Simulation summary

B2 CdCa by rVV10 (remark: doubtful: it includes the strain energy of another functional's geometry) -> ΔE$_f$ -0.40 eV/atom
ZnGeP$_2$ [Aem2] by PET-OMat-S (machine-learned potential) -> ΔE$_f$ -0.20 eV/atom [experimental value: ZnGeP2 (I-42d): formation enthalpy -96.7 kJ/mol]
HgAu$_2$Sc$_3$ [P4/mmm] by BEEF-vdW -> ΔE$_f$ -0.58 eV/atom
InGaScBN$_4$ [Pm] by RPA@r2SCAN -> ΔE$_f$ -0.61 eV/atom
CoY$_3$C$_4$ [C2/m] by DFT (r2SCAN) -> ΔE$_f$ -0.42 eV/atom
Si$_3$NbC$_2$N$_2$ [R3m] by r2SCAN+D3(BJ)+SOC (remark: doubtful: it includes the strain energy of another functional's geometry) -> ΔE$_f$ -0.17 eV/atom
Ir$_2$Nb$_3$Zr$_3$ [Pmm2] by MS-PBEl (remark: doubtful: it includes the strain energy of another functional's geometry) -> ΔE$_f$ -0.44 eV/atom
CsCaP [P4/nmm] by DFT-PBEsol -> ΔE$_f$ -0.83 eV/atom
MoCuF$_6$ [R$\bar{3}$] by DFT (r2SCAN) -> ΔE$_f$ -2.38 eV/atom
Ni$_4$PtCo$_3$ [Cm] by DFT (r2SCAN) (remark: doubtful: it includes the strain energy of another functional's geometry) -> ΔE$_f$ -0.01 eV/atom
AlZnHf$_2$ [Amm2] by DFT (LDA) -> ΔE$_f$ -0.30 eV/atom
TaCo2B4 [Immm] by DFT (r2SCAN) -> ΔE$_f$ -0.48 eV/atom
B20 RuGe [P2$_1$3] by DFT-PBEsol -> ΔE$_f$ -0.33 eV/atom
Zn$_3$Rh$_4$P [I4/mmm] by PET-MAD-S 1.6 (machine-learned potential) -> ΔE$_f$ -0.54 eV/atom
RuTaGe [P$\bar{6}$m2] by MS-B86bl -> ΔE$_f$ -0.42 eV/atom
SrSn5Te6 [C2/m] by PET-OMat-S (machine-learned potential) -> ΔE$_f$ -0.52 eV/atom